DFT results

perovskite modification of GdScO3, (110) layer biaxially strained by 0%, P-1 space group | r2SCAN+rVV10 (remark: not checked against measurements) | average Gd–ligand bond length: 2.354 Å | d_min of Gd bonds: 2.253 Å | effective coordination number (ECN) of gadolinium: 5.9 | greatest distance of any Gd atom from its ideal site: 0.34 Å | average Sc–ligand bond length: 2.092 Å | d_min of Sc bonds: 2.075 Å